Computed values

Compound & Symmetry & System & Theory & Result \\
\hline
zinc oxide & - & Al-on-Zn substitution paired with a Zn vacancy defect, charge +1, spin 1, about Cs symmetry, nucleus: Zn with 4 O at 1.94 to 2.00 Å, 2.0 Å from the atom with the most spin, mean of 2 alike, the higher in isotropic coupling's size of 2 such & r2SCAN on HSE06 geometries & quadrupole coupling eQVzz/h of ⁶⁷Zn 13.4 MHz; net spin on the atom (in its Voronoi cell) 0.014 electrons \\
monoclinic IGZO & #10 & Ag-on-Ga substitution, Ga and Zn ordered in rows, charge +1, spin 1/2, about Cs symmetry, nucleus: Zn with 4 O at 1.95 to 1.99 Å, 1.99 Å from the atom with the most spin, mean of 2 alike & DFT-HSE06 & quadrupole coupling eQVzz/h of ⁶⁷Zn 10.9 MHz; field-gradient asymmetry η 0.88; net spin on the atom (in its Voronoi cell) 0.011 electrons; net s spin on the atom (in its PAW sphere) -0.003 electrons; net p spin on the atom (in its PAW sphere) -0.003 electrons; net d spin on the atom (in its PAW sphere) 0.017 electrons \\